DFT results

| Compound | Space group | Case | Theory | Remark | ²⁹Si isotropic hf coupling (Axx + Ayy + Azz)/3 [MHz] | b(²⁹Si) (A∥ = a + 2b) [MHz] |
|---|---|---|---|---|---|---|
| 4H-SiC | - | complex of vanadium replacing Si and P replacing C, 4H polytype, charge +1, spin 1/2, on the quasi-cubic site of C and the quasi-cubic site of Si, about Cs symmetry, nucleus: Si with 3 C at 1.86 to 1.87 Å and 1 P at 2.17 Å, 3.76 Å from the atom with the most spin, mean of 2 alike | PBEsol on HSE06 geometries | the isotropic part lacks core polarization | -13.0 | -1.24 |
| Si2N2O | Cmc21 | Al on Si's site next to P on Si's site, charge +1, spin 1/2, about C1 symmetry, nucleus: Si with 1 O at 1.61 Å and 3 N at 1.70 to 1.77 Å, 1.77 Å from the atom with the most spin | PBEsol on HSE06 geometries | the isotropic part lacks core polarization | 17.0 | -0.11 |
| Si | - | complex of Pt on a lattice site and Ga on a lattice site (Pt_Si–Ga_Si), charge 0, spin 1/2, about Cs symmetry, nucleus: Si with 4 Si at 2.35 to 2.36 Å, 3.95 Å from the atom with the most spin, mean of 2 alike | r²SCAN on HSE06 geometries | the isotropic part lacks core polarization | -27.5 | -4.66 |
| β-Si₃N₄ | P6₃/m | complex of antisite Si on the N sublattice and B replacing Si (Si_N–B_Si), charge +1, spin 1/2, on the N site with 3 Si at a mean 1.73 Å, about C1 symmetry, nucleus: Si with 4 N at 1.72 to 1.75 Å, 4.04 Å from the atom with the most spin | DD-PBE0 on HSE06 geometries | the isotropic part lacks core polarization | -19.9 | -2.09 |
| alpha-quartz SiO2 | P3221 | Al on Si's site next to Zr on Si's site, charge 0, spin 1/2, about C1 symmetry, nucleus: Si with 4 O at 1.60 to 1.62 Å, 4.78 Å from the atom with the most spin | DD-PBE0 on HSE06 geometries | HSE06, which gave the structure, may spread the hole too far; the isotropic part lacks core polarization | 0.52 | -0.13 |
| zinc-blende SiGe | F-43m | interstitial Mn, an ordered alloy, charge 0, spin 3/2, about C3v symmetry, nucleus: Si with 4 Ge at 2.40 Å, 9.91 Å from the atom with the most spin, mean of 3 alike | PBEsol on HSE06 geometries | the ground state is unsure; the isotropic part lacks core polarization | 2.85 | 0.13 |